Simulation summary

compound, symmetry, case, theory, result
La3Pd2NiSn3, P31m, "Al incorporated on the Sn sublattice, 1-in-9 replacement", N12, average DOS within approximately ±0.4 eV of the Fermi level 0.484 states/eV per atom
Hf2NbSe2Te4, P3m1, "neutral Se vacancy (site 1 of 2), 36-atom cell", HSE06+D3(BJ), average DOS within approximately ±0.4 eV of the Fermi level 0.356 states/eV per atom
Nb10Mo, C2/m, "(001)-oriented surface, 18.5 Å thick", DFT-PBEsol, average DOS within approximately ±0.2 eV of the Fermi level 1.255 states/eV per atom
TiRhAs, F-43m, "(110)-oriented surface, 6.2 Å thick", DFT-r2SCAN, surface energy γ 1.86 J/m^2
Zr4As3, I-43d, "neutral Zr vacancy, supercell size: 28 atoms", LAK, average DOS within approximately ±0.4 eV of the Fermi level 0.520 states/eV per atom
Ir4CuAl5, P4/mmm, "(110)-oriented surface, 8.4 Å thick", DFT-PBEsol, surface energy γ 1.99 J/m^2
Zr3Cr2N5, C2/m, "(100) surface, 8.8 Å film", DFT-r2SCAN, surface energy γ 1.82 J/m^2
Cd2Zn4SSe5, Cm, -, PET-OMat-S (machine-learned potential), mean atomic volume 25.0 Å^3/atom
TlSbO3, R-3, "F incorporated on the O sublattice, 1-in-18 replacement", DFT-r2SCAN, length of lattice vector a 5.433 Å; c lattice constant 21.79 Å; relative change in mean atomic volume 0.630 %
Ba2Zn2O2SeTe, P3m1, "(11-20)-oriented surface, 4.2 Å thick", r2SCAN+D3(BJ)-ATM, calculated smallest valence-to-conduction band gap at the same k-point 2.981 eV
Sr2La4Sn3O2, I4/mmm, -, DFT-r2SCAN, length of lattice vector a 5.006 Å; c lattice constant 26.43 Å
SrPdGa4, Cmcm, -, BLYP, average DOS within approximately ±0.4 eV of the Fermi level 0.374 states/eV per atom
WAl5, P6322, "Re incorporated on the Al sublattice (site 3 of 3), 1-in-30 replacement", DFT-r2SCAN, "length of lattice vector a 4.854 Å; c lattice constant 8.876 Å; ⟨d_NN⟩ (dopant site, 12-fold coordination) 2.756 Å; relative change in mean atomic volume -0.267 %"
Ga7SeN8, Cm, far pair, DFT-HSE06, minimum distance between the two selenium atoms 4.279 Å
ordered Ta0.875Nb0.125N, C2, "C incorporated on the N sublattice (site 4 of 4), 1-in-24 replacement", DFT-r2SCAN, calculated energy separation between the highest filled and lowest empty states 0.000 eV
Y2Se3, Fddd, -, PET-MAD-S 1.6 (machine-learned potential), formation energy per atom -2.21 eV atom⁻¹